PET-MAD-S 1.6 (machine-learned potential) gives In4P3Sb (space group Amm2) (+1.5% equibiaxial strain in (100), other strain components zero) a lowest optical-branch frequency at the BZ center (negative for an imaginary mode) of 41.87 cm⁻¹.
AM05 gives Mg3RhAg2 (space group P4/mmm) a V/N of 17 Å³ per atom.
PBEsol+DMFT gives MnGa4 (space group Im-3m) (+2% biaxial strain in the (001) plane) a highest long-lived on-site d-electron moment in the paramagnetic (PM) phase of 0.738 μ_B, a largest instantaneous d-electron local moment of 2.042 μ_B and a ratio of the quasiparticle effective mass to the band mass of 1.778.
r2SCAN predicts that Ba2In2O5 (space group Ima2) (uniaxial strain ε = +2.4% along [100]) has a static k value of 15.
HSE06+D3(BJ) predicts that Ga2IClBr4 (space group P1) has a bulk modulus B0 of 20 GPa.
evGW0@r2SCAN predicts that KNaCu2Br4 (space group I222) has a computed band gap of 4.0 eV.
r2SCAN+rVV10 gives Cu4Si (space group I4/m) an average DOS within approximately ±0.2 eV of the Fermi level of 0.244 states/eV per atom.
PET-MAD-S 1.6+D3(BJ) (machine-learned potential) predicts that SrMgNBr (space group R-3m) has a lowest optical-branch frequency at the BZ center (negative for an imaginary mode) of 53.64 cm⁻¹.
SevenNet-0 (machine-learned potential) gives AlCu (space group P6/mmm) (+1.2% uniaxial strain along [1-100]) (remark: without LO-TO splitting) a maximum zone-center phonon frequency (no LO-TO splitting) of 352 cm⁻¹.
TM predicts that Nb3Ru4Cu (space group I4/mmm) has a V/N of 15 Å³ per atom.
LDA predicts that AlGe (space group Cmc21) has a computed band gap of 0.0 eV.
PET-OMat-S (machine-learned potential) gives Hf2TiInC (space group P4/mmm) a V/N of 17 Å³ per atom.
PBEsol predicts that InAlSb2 (space group Cmmm) has a V/N of 26 Å³ per atom.
PBEsol gives Li3Ba2SrP3 (space group R32) (remark: doubtful) a static k value of 25.
HSE06 gives Ag2In2Se3S (space group Pm) (-1% uniaxial strain along [010]) a V/N of 28 Å³ per atom.
r2SCAN predicts that YPtAu2 (space group I4/mmm) has a unit-cell parameter a of 4.106 angstrom, a unit-cell parameter c of 8.901 angstrom, a D_calc of 15.00 g/cm3 and an average distance from each atom to its closest neighbor of 2.903 angstrom.
PBEsol predicts that Hf2Co (space group I4/mcm) has a lowest optical-branch frequency at the BZ center (negative for an imaginary mode) of 72.29 cm⁻¹, an e-ph resistivity at 300 K (I ∥ ab) of 91.06 μΩ·cm, a c-axis ρe-ph at 300 K of 85.91 μΩ·cm, an electron-phonon mass enhancement parameter λ of 0.900 and an electron mean free path at 300 K of 1.890 nm.
PBEsol gives ZnIr2Sn2 (space group P-3m1) (on the lattice of MgIr2Sn2) (remark: without LO-TO splitting) a maximum zone-center phonon frequency (no LO-TO splitting) of 198 cm⁻¹.
r2SCAN gives Hf2GaBi3 (space group P-4m2) (-3% biaxial strain in the (001) plane) a unit-cell parameter a of 3.925 angstrom, a unit-cell parameter c of 8.996 angstrom, a D_calc of 12.62 g/cm3, an average distance from each atom to its closest neighbor of 2.929 angstrom, a smallest first-neighbour distance of gallium of 2.776 angstrom and a longest Ga–neighbour distance in the first coordination sphere of 3.023 angstrom.
SOGGA11 gives Fe2Pt3Ni (space group C2/m) an average DOS within approximately ±0.2 eV of the Fermi level of 1.005 states/eV per atom, a spin polarisation near the Fermi level of -54.01 % and a largest on-site spin moment of 3.020 μ_B.
r2SCAN predicts that CuAgIn4Sn4 (space group Amm2) (remark: doubtful: it relaxed to a cell whose proportions differ from the given one's by over 8%) has a V/N of 24 Å³ per atom.
HSE06 predicts that KCu3O2 (space group P2) has a computed band gap of 2.4 eV.
HSE06 predicts that Sc4Se3S (space group Pm-3m) has a computed band gap of 0.0 eV.
PET-MAD-S 1.6 (machine-learned potential) predicts that SrHfIrAl (space group F-43m) has a polycrystalline P-wave velocity of 3.755 km/s, a polycrystalline shear wave velocity of 1.505 km/s and a ΘD (elastic) of 190.1 K.